diamond (carbon), Be-vacancy complex (Be_C–V_C), charge -3, spin 1/2, about Cs symmetry, nucleus: C with 3 C at 1.49 to 1.52 Å, with the most spin, mean of 2 alike; PBEsol on HSE06 geometries (remark: not a gapped ground state in this method); carbon-13 contact hyperfine coupling: 148 MHz; dipolar ¹³C hyperfine coupling constant T (A∥ = a_iso + 2T): 28.4 MHz; net spin within the atom's Voronoi cell: 0.269 electrons
4H-carborundum, Mg substitutional on Si complexed with a Mg substitutional on Si (Mg_Si–Mg_Si), 4H polytype, charge -1, spin 3/2, on the hexagonal site of Si and the quasi-cubic site of Si, about C1 symmetry, nucleus: C with 3 Si at 1.85 to 1.86 Å and 1 Mg at 2.15 Å, 3.49 Å from the atom with the most spin; PBEsol on HSE06 geometries; carbon-13 contact hyperfine coupling: 7.34 MHz; dipolar ¹³C hyperfine coupling constant T (A∥ = a_iso + 2T): 9.82 MHz; net spin within the atom's Voronoi cell: 0.317 electrons